Calculated properties

We ran vdW-DF2 on intermetallic Zr2PtPd (space group Amm2) and found that its electronic DOS in a window of about ±0.2 eV centered on the Fermi energy is 0.614 states/eV per atom and its mean Fermi velocity ⟨vF⟩ is 3.376 10⁵ m/s.

We ran LDA (VWN) on intermetallic MoPt3Al2 (space group P4/mmm) and found that its electronic DOS in a window of about ±0.2 eV centered on the Fermi energy is 0.494 states/eV per atom.

We ran LAK on Nb2MoRu (space group P4/mmm) and found that its electronic DOS in a window of about ±0.2 eV centered on the Fermi energy is 0.336 states/eV per atom and its mean Fermi velocity ⟨vF⟩ is 6.712 10⁵ m/s.

When barium silver phosphide (BaAg2P2) (space group I4/mmm) is calculated with DFT-PBEsol, the electronic DOS in a window of about ±0.2 eV centered on the Fermi energy is 0.317 states/eV per atom, the direction-averaged Drude plasma frequency is 2.775 eV, the in-plane Drude plasma frequency is 2.793 eV, the c-axis unscreened plasma energy is 2.738 eV, the ⟨ρλ⟩ (orientational average) is 35.85 10⁻¹⁶ Ω m² and the product of resistivity and electron mean free path in the ab plane is 35.84 10⁻¹⁶ Ω m².

When Sc2TiCu3 (space group Cmmm) (on the lattice of Sc2TiPd3) is calculated with hybrid DFT (HSE06), the electronic DOS in a window of about ±0.2 eV centered on the Fermi energy is 0.512 states/eV per atom, the spin polarization P close to the Fermi level is -9.78 % and the largest on-site spin moment is 1.428 μB.

When calcium ruthenium zinc boride (CaRu2Zn2B) (space group P4/mmm) is calculated with DFT-PBEsol, the electronic DOS in a window of about ±0.2 eV centered on the Fermi energy is 0.669 states/eV per atom, the G_Hill is 56.68 GPa, the E_Hill is 147.9 GPa, the single-crystal elastic constant C11 is 305.6 GPa, the single-crystal elastic constant C12 is 48.04 GPa and the single-crystal elastic constant C13 is 69.79 GPa.

When intermetallic ZrRhNiZn (space group F-43m) is calculated with DFT-PBEsol, the electronic DOS in a window of about ±0.2 eV centered on the Fermi energy is 0.724 states/eV per atom and the mean Fermi velocity ⟨vF⟩ is 3.876 10⁵ m/s.

We ran DFT-PBEsol on Ge5C (space group I-4m2) and found that its electronic DOS in a window of about ±0.2 eV centered on the Fermi energy is 0.114 states/eV per atom, its direction-averaged Drude plasma frequency is 1.771 eV, its in-plane Drude plasma frequency is 1.846 eV, its c-axis unscreened plasma energy is 1.612 eV, its ⟨ρλ⟩ (orientational average) is 73.81 10⁻¹⁶ Ω m² and its product of resistivity and electron mean free path in the ab plane is 69.17 10⁻¹⁶ Ω m².

When platinum selenide (Pt3Se2) (space group R32) is calculated with hybrid DFT (HSE06), the electronic DOS in a window of about ±0.2 eV centered on the Fermi energy is 0.346 states/eV per atom.

We ran DFT (r2SCAN) on CuSbSn (space group P4/nmm) (remark: doubtful) and found that its electronic DOS in a window of about ±0.2 eV centered on the Fermi energy is 0.279 states/eV per atom.

We ran optB88-vdW on Cd2SSe (space group I4_1/amd) (at 2 GPa) and found that its electronic DOS in a window of about ±0.2 eV centered on the Fermi energy is 0.232 states/eV per atom.

We ran TM on intermetallic TiPd2Cd (space group P4/mmm) (at the lattice parameters of TiPd2In) and found that its electronic DOS in a window of about ±0.2 eV centered on the Fermi energy is 0.942 states/eV per atom and its mean Fermi velocity ⟨vF⟩ is 2.886 10⁵ m/s.